Simulation summary

## Zn2CdMg3Te6 [P1, no. 1], S_Te defect (site 5 of 6), substitution level 1/24
optPBE-vdW results
remark: doubtful: it includes the strain energy of another functional's geometry
ΔE_sub: -0.99 eV

## CsNaHgTe2 [I-4m2], (100) surface, 7.1 Å film
MGGAC results
electron affinity (EA): 3.31 eV

## Pd2CaSiP [I4mm, no. 107], neutral V_Si defect, 25 atoms per supercell, pure elements as reference
HSE06 results
remark: doubtful: it includes the strain energy of another functional's geometry
ΔEf: 1.74 eV

## (110) AgY4La surface [P4/mmm, no. 123], 10.1 Å thick
HSE06 results
remark: doubtful: it includes the strain energy of another functional's geometry
γ_surf: 0.84 J/m2